In2O3 (amorphous), O atom (bonded to 3 In at 2.02 to 2.12 Å) (the lower in coupling of 2 such), non-defective cell, melt-quench realization 6 by HSE06 on r2SCAN geometries (remark: such values missed their lab check; a learned potential made the glass) => C_Q(¹⁷O) 5.60 MHz